1. AgCdI₃ (R3̄), ion: Mn2+: r2SCAN+U, scaled to measurement energy of Mn²⁺'s emission from r2SCAN+U 1.83 eV
2. Li₂Ag₃Zn₂AlF₁₂ (I4₁/a): r2SCAN+U, scaled to measurement energy of Mn²⁺'s emission from r2SCAN+U 2.09 eV